Computed values

r2SCAN+rVV10 gives one Ta atom on a free-standing pristine WS2 monolayer with the trigonal prismatic 1H structure (TS for passing through the sheet) a d_⊥ from the sheet mid-plane of 0.60 Å, a QTAIM charge of Ta of 1.45 e, an atomic moment of tantalum by Hirshfeld analysis of 0.17 Bohr magnetons, a net magnetic moment (spin) of 1 Bohr magnetons, a r_min(Ta–S) of 2.29 Å and a r_min(Ta–W) of 2.54 Å.
HISS predicts that Cl_O in amorphous In-Ga-Zn-O (In:Ga:Zn = 3:1:1) (O site originally coordinated by Ga (1.83 Å) and two In (2.07 and 2.20 Å)) (remark: a learned potential made the glass; not checked against measurements; one site in one model) has an energy of the oxygen vacancy filling reaction with half a molecule of Cl2 (defect charge 0 unfilled and +1 filled, Fermi level at the conduction band minimum, negative if favoured) of -0.96 eV and an energy of the oxygen vacancy filling reaction with half a molecule of Cl2 (defect charge +2 unfilled and +1 filled, Fermi level at the conduction band minimum, negative if favoured) of -1.92 eV.
r2SCAN+rVV10 predicts that a free-standing (100) slab of polar orthorhombic (Pca21) Hf0.5Zr0.5O2 with 6 cation layers (polar axis c, Hf and Zr in alternate planes, 1×2 cell, bare, doped with 2 N for O and 1 O vacancy per 51 Å² cell, dopants in the outermost cation layer at the face with the lower vacuum level before doping) (remark: not checked against measurements; the doped film is only metastable) has a ΔE_sol (reactant NH3, product H2O) of 2.976 eV per N and a change in vacuum level difference upon doping (initially higher-E_vac face minus initially lower-E_vac face) of -0.13 eV.
RPBE//r2SCAN+rVV10 predicts that the reaction AlMe3 → C3H8Al* + H* (by C-H scission; AlMe3 = trimethylaluminium) on clean Cu(111) (A = 0.88 nm² per cell) (remark: r2SCAN+rVV10 missed its lab check on barriers) has an activation energy E_a referenced to the adsorbed state of 1.17 eV and a TS energy relative to separated reactants of 1.55 eV.